Calculated properties

the aqueous cleavage of the Ti-N bond of Ti(OH)3-NHTi(OH)3 (a cluster model of the oxidised surface of a nitride of Ti) by HO2⁻ (keeping its O-O bond) (explicit solvation by 3 further H2O, 1 mol dm⁻³ etchant, mechanism in which the metal first coordinates the new ligand) was studied in B3LYP-D4/C-PCM (remark: this method missed its lab check; a lower path may exist; the metal has fewer neighbors than in many solids, so may react far more easily than its film; the metal may hold too few waters; ωB97M-V's barriers on metals are below measured ones; forms with a further bridge, which can be much lower, were left out), where its Gibbs free energy at 25 °C of the upper point relative to the lower point (points taken from the ωB97M-V barrier) equals 28.2 kJ mol⁻¹. The reaction SiH3* + H* → SiH2* + H2(g) (elimination from an adsorbed fragment; the group's H leaves with the other site's H, and its Si atom bonds to that site) at two neighbouring atoms of a step's edge (C-SiH3 and C-H) on stepped 4H-SiC(0001) surface with bilayer steps, H-terminated except at the reaction site (slab model with a 2.62 nm² lateral cell) was studied in RPBE//r2SCAN+rVV10 (remark: not checked against measurements), where its E_a from the start of the path equals 3.26 eV and its activation energy of the reverse reaction starting from the adsorbed products equals 1.20 eV. Heusler MgNi2In (Fm-3m) (crystal structure from r2SCAN) was studied in hybrid DFT (HSE06), where its product of bulk resistivity and electron mean free path, ρ₀λ, for constant mean free path equals 7.60 ×10⁻¹⁶ Ω m². the gas-phase reaction Mo(NMe2)5 → MoH(NMe2)4 + MeN=CH2 was studied in PBE0-D3(BJ), where its magnitude of the imaginary vibrational frequency at the first-order saddle point equals 132 cm-1, its interatomic distance between carbon and hydrogen in the transition state, for the bond that breaks equals 2.012 Å, its interatomic distance between molybdenum and nitrogen in the transition state, for the bond that breaks equals 2.520 Å and its d(Mo-H) of the forming bond in the transition state equals 1.785 Å. the gas-phase reaction Sn(NMe2)3 → Sn(NMe2)2 + NMe2 was studied in a collision-limit estimate on PBE0-D3(BJ) (remark: not checked against measurements), where its upper limit of log10 k∞ (k∞ in s⁻¹) at 200 °C equals 10.1, its upper limit of log10 k∞ (k∞ in s⁻¹) at 300 °C equals 11.7 and its upper limit of log10 k∞ (k∞ in s⁻¹) at 400 °C equals 12.8. BaTl4 (C2/m) (r²SCAN geometry, b < c < a setting) was studied in r2SCAN + Boltzmann transport with a constant relaxation time (remark: this method missed its lab check on Hall coefficients for a constant mean free path), where its directionally averaged low-field Hall coefficient R_0 at T = 295 K equals 2.57 ×10⁻¹⁰ m³/C. Within DFT (PBEsol), HfO2:Zr in the polar orthorhombic phase at 25% cation substitution, the dopants filling adjacent (100) cation planes in turn (Hf24Zr8O64 cell, zero applied stress, homogeneous P reversal with polar → spacer and spacer → polar layer transformation) (remark: the same calculation in r2SCAN+rVV10 missed its lab check; another path to the same state is lower; real films switch at far lower fields) is found to have a theoretical intrinsic coercivity from the steepest slope of the polarization-reversal path, forward of 16.8 MV/cm and an intrinsic E_c from the steepest slope of the path (backward) of 16.8 MV/cm. A lattice Si atom given an initial recoil energy in Si (silicon) (Fd-3m) (PKA coordinated by 4 Si, 144-atom supercell, 0 K, recoil direction [-1 0.19 0], 47° from the direction to a bonded neighbor, impact parameter 1.5 Å with the Si atom 4.3 Å ahead, single trajectory, PKA energy 22.6 eV) was studied in PBEsol on r2SCAN geometries (remark: not checked against measurements), where its trajectory's peak potential energy above that of the defect-free crystal equals 16.95 eV. Sn–O bond cleavage in Sn(OH)3-OSn(OH)3 (a cluster model of SnO2) by HCl in aqueous solution (reactants plus 3 explicit H2O, preformed etchant complex conc. 1 M, incoming group attaches to the metal first) was studied in LC-ωPBE-D3(BJ)/SMD//B3LYP-D4 (remark: this method missed its lab check; the metal has fewer neighbors than in many solids, so may react far more easily than its film; the metal may hold too few waters; ωB97M-V's barriers on metals are below measured ones; forms with a further bridge, which can be much lower, were left out), where its activation free energy at 25 °C (largest rise from the reactants or any earlier minimum) equals 48.4 kJ mol⁻¹ and its log₁₀(k_TST/s⁻¹) per bond (25 °C, [preassociated etchant] = 1 M) equals 4.3. the gas-phase reaction MoO2(iPr-amd)2 → MoO(iPr-amd)2 + O (iPr-amd: N,N'-diisopropylacetamidinato) was studied in a collision-limit estimate on r2SCAN-D4//PBE0-D3(BJ) (remark: not checked against measurements; the functionals disagree widely), where its upper limit of log10 k∞ (k∞ in s⁻¹) at 200 °C equals -45.6, its upper limit of log10 k∞ (k∞ in s⁻¹) at 300 °C equals -34.6 and its upper limit of log10 k∞ (k∞ in s⁻¹) at 400 °C equals -26.8. The mean line of the regular Hf atoms inside the amorphous HfO2 in a stack of overlayer of HfO2 on (001)-oriented InP terminated by indium atoms was studied in PBEsol ΔSCF on HSE06 geometries (remark: one small model of the interface), where its Hf 4f core-electron binding energy shift (ΔCEBE) from gas-phase HfF4 (vacuum-level reference) to the solid (InP VBM reference) equals -9.41 eV. Within transition-state theory on ωB97M-V//r2SCAN+rVV10, tricarbonyl(trimethylenemethane)ruthenium adsorbed on a full inhibitor layer of 2,2,6,6-tetramethyl-3,5-heptanedione (enol) (bound by Hthd + OH* → C11H19O2* + H2O; 1.4 per nm²), less one molecule per cell, on amorphous SiO2 with 4.1 OH per nm² (1.45 nm² cell, gas at 10 Pa) (remark: not checked against measurements; one patch of a glass that a learned potential made; the slab has a lower form; with estimated vibrations) is found to have a log10(equilibrium coverage) of the molecularly adsorbed species at 250 °C, as a fraction of sites and with reactions neglected of -6.0. Within rev-vdW-DF2, Ru(C2H4)(a) → Ru(a) + C2H4(a) on the (10-15) face of ruthenium (remark: this method puts whole depositions too far uphill) is found to have an energy of reaction with all species adsorbed separately of -0.06 eV. Within DFT (PBEsol), wurtzite GaN with 6.25% Ca on the cation sublattice compensated by V_N on 2.08% of N sites (zero stress, one Ga45Ca3N47 special quasirandom structure (SQS)) (remark: not checked against measurements) is found to have a c-axis longitudinal speed of sound under open-circuit conditions of 7.49 km s⁻¹. adsorbed HF on unpassivated Ge(100) with a p(2×2) buckled-dimer reconstruction (associative (non-dissociative) adsorption at 0.78 nm⁻²) was studied in HSE06-D3//r2SCAN+rVV10 (remark: the same calculation in r2SCAN+rVV10 missed its lab check), where its E_slab+ads − E_slab − E_ads,free equals -0.28 eV. Sr2Rh5B4 (Fmmm) (r2SCAN-optimized geometry with lattice parameters a < b < c) was studied in LAK + Boltzmann transport with a constant mean free path (remark: the same calculation in r2SCAN missed its lab check), where its ordinary R_H at 295 K (H ∥ a, low-field limit, negative if electron-like) equals 2.30 ×10⁻¹⁰ m³/C, its low-field ordinary Hall constant at 295 K for a field applied along the b direction (positive if hole-like) equals 6.37 ×10⁻¹⁰ m³/C, its weak-field ordinary Hall constant at 295 K for a c-axis field (positive if hole-like) equals 5.71 ×10⁻¹⁰ m³/C and its directionally averaged low-field Hall coefficient R_0 at T = 295 K equals 4.79 ×10⁻¹⁰ m³/C.